TiIr$_{2}$Ga (I4/mmm), neutral B interstitial defect ($\mathrm{B_{i}}$), 32-atom supercell | HSE12s | density of states within about 0.4 eV of the Fermi level: 0.199 states/eV per atom
BaAu$_{2}$ (I4$_{1}$/amd), (110) facet, t$_{film}$ = 7.8 Å | vdW-DF (remark: doubtful: the k-mesh, or the interpolation on it, may be too coarse) | density of states within about 0.2 eV of the Fermi level: 0.306 states/eV per atom